formula, space group, functional, result
La2Ag5Zn5, Pmmm, r2SCAN, mean atoms-in-molecules (AIM) basin volume for La 24.0 Å3; mean atoms-in-molecules (AIM) basin volume for Ag 21.3 Å3; mean atoms-in-molecules (AIM) basin volume for Zn 16.1 Å3
YMnAl4, Pmma, r2SCAN, mean atoms-in-molecules (AIM) basin volume for Y 16.6 Å3; mean atoms-in-molecules (AIM) basin volume for Mn 29.1 Å3; mean atoms-in-molecules (AIM) basin volume for Al 15.1 Å3
BaSrGeSe4, P21/m, r2SCAN+rVV10, mean atoms-in-molecules (AIM) basin volume for Ba 27.8 Å3; mean atoms-in-molecules (AIM) basin volume for Sr 19.7 Å3; mean atoms-in-molecules (AIM) basin volume for Ge 14.7 Å3; mean atoms-in-molecules (AIM) basin volume for Se 36.1 Å3
C26H10F8, P-1, r2SCAN+rVV10, mean atoms-in-molecules (AIM) basin volume for C 9.3 Å3; mean atoms-in-molecules (AIM) basin volume for H 7.0 Å3; mean atoms-in-molecules (AIM) basin volume for F 15.6 Å3
BaNiRuP2, I-4m2, r2SCAN, mean atoms-in-molecules (AIM) basin volume for Ba 25.4 Å3; mean atoms-in-molecules (AIM) basin volume for Ni 12.1 Å3; mean atoms-in-molecules (AIM) basin volume for Ru 16.9 Å3; mean atoms-in-molecules (AIM) basin volume for P 20.4 Å3
SrSn4(PO4)6, R-3, r2SCAN, mean atoms-in-molecules (AIM) basin volume for Sr 17.8 Å3; mean atoms-in-molecules (AIM) basin volume for Sn 9.5 Å3; mean atoms-in-molecules (AIM) basin volume for P 2.7 Å3; mean atoms-in-molecules (AIM) basin volume for O 15.8 Å3
Nb2MoTe6, C2/m, r2SCAN+rVV10, mean atoms-in-molecules (AIM) basin volume for Nb 14.9 Å3; mean atoms-in-molecules (AIM) basin volume for Mo 16.9 Å3; mean atoms-in-molecules (AIM) basin volume for Te 32.6 Å3
C5H10ClN3, P2_12_12_1, r2SCAN+rVV10, mean atoms-in-molecules (AIM) basin volume for C 9.8 Å3; mean atoms-in-molecules (AIM) basin volume for H 5.1 Å3; mean atoms-in-molecules (AIM) basin volume for N 12.7 Å3; mean atoms-in-molecules (AIM) basin volume for Cl 34.6 Å3
Fr4HfPo4, I-42m, r2SCAN+rVV10, mean atoms-in-molecules (AIM) basin volume for Fr 49.4 Å3; mean atoms-in-molecules (AIM) basin volume for Hf 18.4 Å3; mean atoms-in-molecules (AIM) basin volume for Po 66.2 Å3
V7Cr, I4/mmm, r2SCAN, mean atoms-in-molecules (AIM) basin volume for V 12.8 Å3; mean atoms-in-molecules (AIM) basin volume for Cr 14.7 Å3
Ta2VW3, P4/mmm, r2SCAN, mean atoms-in-molecules (AIM) basin volume for Ta 14.5 Å3; mean atoms-in-molecules (AIM) basin volume for V 10.5 Å3; mean atoms-in-molecules (AIM) basin volume for W 18.9 Å3
Co2TaTe3, P2_1/m, r2SCAN+rVV10, mean atoms-in-molecules (AIM) basin volume for Co 12.8 Å3; mean atoms-in-molecules (AIM) basin volume for Ta 14.7 Å3; mean atoms-in-molecules (AIM) basin volume for Te 32.4 Å3
Y8Pt3Se4S, R-3m, r2SCAN, mean atoms-in-molecules (AIM) basin volume for Y 15.6 Å3; mean atoms-in-molecules (AIM) basin volume for Pt 34.6 Å3; mean atoms-in-molecules (AIM) basin volume for Se 32.6 Å3; mean atoms-in-molecules (AIM) basin volume for S 28.8 Å3
LaCo3Ga2, P6/mmm, r2SCAN, mean atoms-in-molecules (AIM) basin volume for La 20.9 Å3; mean atoms-in-molecules (AIM) basin volume for Co 14.9 Å3; mean atoms-in-molecules (AIM) basin volume for Ga 14.6 Å3
MnTaO4, P-1, r2SCAN+U, mean atoms-in-molecules (AIM) basin volume for Mn 8.0 Å3; mean atoms-in-molecules (AIM) basin volume for Ta 9.1 Å3; mean atoms-in-molecules (AIM) basin volume for O 12.3 Å3
Ag3SF, R3, r2SCAN, mean atoms-in-molecules (AIM) basin volume for Ag 20.6 Å3; mean atoms-in-molecules (AIM) basin volume for S 20.1 Å3; mean atoms-in-molecules (AIM) basin volume for F 14.6 Å3
ZrCu7Ga5, Imm2, r2SCAN, mean atoms-in-molecules (AIM) basin volume for Zr 14.9 Å3; mean atoms-in-molecules (AIM) basin volume for Cu 12.6 Å3; mean atoms-in-molecules (AIM) basin volume for Ga 14.8 Å3
Zr2Mn3Ge, C2/m, r2SCAN, mean atoms-in-molecules (AIM) basin volume for Zr 16.0 Å3; mean atoms-in-molecules (AIM) basin volume for Mn 15.7 Å3; mean atoms-in-molecules (AIM) basin volume for Ge 19.9 Å3
Cs2NaFe(CN)6, P2_1/c, r2SCAN, mean atoms-in-molecules (AIM) basin volume for Cs 40.3 Å3; mean atoms-in-molecules (AIM) basin volume for Na 8.6 Å3; mean atoms-in-molecules (AIM) basin volume for Fe 7.8 Å3; mean atoms-in-molecules (AIM) basin volume for C 11.1 Å3; mean atoms-in-molecules (AIM) basin volume for N 23.9 Å3
Cr5Fe, Cmmm, r2SCAN, mean atoms-in-molecules (AIM) basin volume for Cr 12.3 Å3; mean atoms-in-molecules (AIM) basin volume for Fe 13.6 Å3
perfluoropentacene (C22F14), -, r2SCAN+rVV10, mean atoms-in-molecules (AIM) basin volume for C 8.1 Å3; mean atoms-in-molecules (AIM) basin volume for F 13.8 Å3
Ba2MgIr4Ge4, Cmcm, r2SCAN, mean atoms-in-molecules (AIM) basin volume for Ba 25.6 Å3; mean atoms-in-molecules (AIM) basin volume for Mg 7.4 Å3; mean atoms-in-molecules (AIM) basin volume for Ir 24.9 Å3; mean atoms-in-molecules (AIM) basin volume for Ge 18.0 Å3
C6H8N10O11, P-1, r2SCAN+rVV10, mean atoms-in-molecules (AIM) basin volume for C 6.9 Å3; mean atoms-in-molecules (AIM) basin volume for H 2.6 Å3; mean atoms-in-molecules (AIM) basin volume for O 14.5 Å3; mean atoms-in-molecules (AIM) basin volume for N 11.7 Å3
LiCa3P2H, Pnma, r2SCAN, mean atoms-in-molecules (AIM) basin volume for Li 3.4 Å3; mean atoms-in-molecules (AIM) basin volume for Ca 14.2 Å3; mean atoms-in-molecules (AIM) basin volume for P 39.1 Å3; mean atoms-in-molecules (AIM) basin volume for H 11.2 Å3